| Crystal | Space group | Theory | Result |
|---|---|---|---|
| Heusler YAu2In | #225 | r2SCAN meta-GGA | minimum gold–indium bond distance d_min 3.01 Å; minimum yttrium–gold bond distance d_min 3.01 Å |
| TaNbGaB | #164 | r2SCAN meta-GGA | minimum tantalum–boron bond distance d_min 2.23 Å; minimum niobium–boron bond distance d_min 2.24 Å; minimum niobium–gallium bond distance d_min 2.82 Å |
| NbPd5 | #65 | r2SCAN meta-GGA | average Bader charge of Nb 1.56 e; average Bader charge of Pd -0.31 e |
| K3NaTh2Te6 | C2/m | r2SCAN+rVV10 | E_form -1.41 eV per atom |